Simulation summary

ZrRu3N4 (No. 65) | MACE-MPA-0 (machine-learned potential) | ΔE_f: 0.1 eV per atom
In5BP3Sb3 (No. 156) | r²SCAN | ΔE_f: -0.1 eV per atom
W3Ni4 (No. 139) | DFT-LDA | average DOS within approximately ±0.2 eV of the Fermi level: 0.945 states/eV per atom
Sr6TaO8 (Fm-3m), -3% biaxial strain in the (001) plane | SevenNet-l3i5 (machine-learned potential) | atomic volume: 17 Å3/atom